Computed values

crystal & symmetry & method & formation energy [eV per atom] & lab value \\
\hline
In$_2$Ca$_4$N & I4$_1$/amd & r2SCAN meta-GGA & -0.80 & - \\
Ga$_3$Mg$_5$Ba & Cmcm & r2SCAN meta-GGA & -0.26 & - \\
NbNiO$_3$ & P-1 & r2SCAN+U & -2.18 & - \\
calcium magnesium oxide (CaMgO$_2$) & Pmmn & r2SCAN meta-GGA & -3.00 & - \\
CdNH$_2$I & Pmma & r2SCAN+D4 & -0.45 & - \\
Mo$_5$V$_6$Ti & Cmmm & r2SCAN+rVV10 & -0.10 & - \\
LiMg3Cu8 & R3m & r2SCAN meta-GGA & -0.11 & - \\
Ti$_3$Y$_4$O$_{12}$ & P1 & r2SCAN meta-GGA & -3.65 & - \\
Cu$_4$ZrSi$_3$ & P4/mmm & r2SCAN meta-GGA & -0.30 & - \\
SnHo3N & Pm-3m, cubic & DFT (PBEsol) & -1.17 & - \\
antimony trisulfide (Sb$_2$S$_3$) & Pnma & HSE06+D3 & -0.30 & formation enthalpy -36 kcal/mol (298 K) \\
Sc3AlO6 & Ia-3 & HSE06 hybrid DFT & -3.53 & - \\